Formula  Symmetry  Case  Theory  avg. NN distance rNN [angstrom]  Thickness d from the bottommost to the topmost atom [angstrom]  a-axis length [angstrom]
tetragonal AsClFe2  P4mm  nanosheet, number of layers: 1  rev-vdW-DF2  2.425  3.467  3.416